First-principles data

According to GGA-PBEsol, Tl2GeS in I-42d has a volume of 29.8 Å³ per atom.
At the HSE level, SnLa2CaC in P4/mmm shows a volume of 27.4 Å³ per atom.